DFT results

Co<sub>2</sub>ZnAl<sub>3</sub> [#123], (110) slab, 6.1 Å thick film by HSE06 → calculated bandgap 0.00 eV
CrPdAs [#62], (001) slab, 15.1 Å thick film by HSE06 → calculated bandgap 0.00 eV